When Ru₄RhAl₅ (P4/mmm, #123) is calculated with HSE12s+SOC, the calculated band-gap energy is 0.0 eV. We ran PBEsol on LaYPdCu (F-43m) and found that its formation enthalpy is -0.4 eV atom⁻¹. When InAg₈Te₆ (P1, #1) (two dopants in close proximity) is calculated with PBEsol, the closest separation of the In atom pair is 3.735 Å. We ran r2SCAN+rVV10 on the ordered Hf₀.₂Ti₀.₈C(110) surface (I4/mmm, #139) (t_film = 4.4 Å) (remark: doubtful) and found that its DOS near EF (about ±0.2 eV) is 0.137 states/eV per atom. When the YScAu₂Ge₂(112̄0) surface (P3m1, #156) (t_film = 8.7 Å) is calculated with r2SCAN+D3(BJ)+SOC, the conduction band minimum below the vacuum level is 4.0 eV. We ran LDA on the AgInBi(001) surface (Immm, #71) (t_film = 11.7 Å) (remark: doubtful: it includes the strain energy of another functional's geometry) and found that its surface formation energy is 0.8 J/m2. We ran r2SCAN+D3(BJ) on a neutral N vacancy (site 1 of 2) in Sc5N4 (R-3m) (36-atom cell, N-rich) and found that its ΔEf is 5.1 eV. When InGa₄Al₂P₇ (R3m, #160) is calculated with r2SCAN, the unit-cell edge length a is 3.903 Å and the lattice constant c is 67.13 Å. We ran PBEsol on LuScC3N6 (R3) and found that its vL (polycrystal) is 5.700 km/s, its S-wave velocity of the polycrystalline material is 2.808 km/s and its Debye temperature (elastic) is 387.4 K. When the MgZrCo₂(110) surface (Fm3̄m, #225) (t_film = 6.5 Å) is calculated with LDA, the vacuum work function is 4.3 eV. When the ThFe₂Ge₂(101) surface (I4/mmm, #139) (t_film = 11.3 Å) is calculated with PBEsol, the total magnetic moment per atom is 0.3 Bohr magnetons per atom. We ran r2SCAN on a substitutional Pd impurity at the Ir site (PdIr) in pyrite iridium oxide (substituted fraction x = 1/16) and found that its energy of substitution is 1.1 eV.